Simulation summary

Task: estimate the HSE12s result for a neutral Zr vacancy in CrTi2ZrN4 (P4/mmm) (32-atom cell).
Answer: largest local spin magnetic moment μ_spin 2.760 Bohr magnetons

Q: What does LDA give for the neutral point defect Va(Sn) (site 2 of 2) in TiSn2PtSe8 (P3m1, no. 156) (36-atom cell) (remark: doubtful: the moment doesn't fit the electron count, so bands are partly filled on this k-mesh)?
A: The total magnetic moment per cell is 1.083 Bohr magnetons and the largest local spin magnetic moment μ_spin is 0.147 Bohr magnetons.

Q: What does SG4 give for NbW7 (R-3m, no. 166)?
A: The DOS near EF (about ±0.4 eV) is 0.415 states/eV per atom.

Q: What does HSE06 give for In substituting for Ga in LaAuGa2 (R-3m) (1 in 16)?
A: The DOS near EF (about ±0.4 eV) is 0.374 states/eV per atom.